Calculated properties

Calculations on ordered ZnSe0.5Te0.5 in P3m1, no. 156 with Stillinger-Weber (force field) yield a volume of 25.6 Å³/atom. With PBEsol, we obtain for Y2Sc2GaN5 in R3m, no. 160 a volume of 12.1 Å³/atom.